According to r²SCAN, an O atom (bonded to 3 In and 1 Zn at 2.04 to 2.23 Å) in amorphous InGaZnO4 of low density (4.75 g/cm³) (defect-free, quenched sample 7) (remark: such values missed their lab check; a learned potential made the glass) has a nuclear quadrupole coupling constant C_Q of ¹⁷O of 2.61 MHz and an EFG asymmetry parameter η of 0.81.